## NbMn [Cmmm], (010) surface, 6.7 Å thick film
LDA results
magnetic moment: 0.40 Bohr magnetons per atom